Simulation summary

When Pd migration by the vacancy mechanism in TaSi2 [P6222] (on Si's site, paired with a vacancy of Si) is calculated with PBEsol on r2SCAN geometries (remark: the same calculation in r2SCAN missed its lab check), the activation energy of diffusion at a fixed vacancy concentration is 0.80 eV.
We ran RPBE on r2SCAN geometries on magnesium diffusing by the vacancy mechanism in AlIr [#221] (on Al's site, paired with a vacancy of Al) (remark: the same calculation in r2SCAN missed its lab check) and found that its activation energy of diffusion at a fixed vacancy concentration is 2.56 eV.
We ran RPBE on r2SCAN geometries on iridium diffusing by the vacancy mechanism in Al₂Pt [#225] (on Al's site, paired with a vacancy of Al) (remark: the same calculation in r2SCAN missed its lab check) and found that its activation energy of diffusion at a fixed vacancy concentration is 1.11 eV.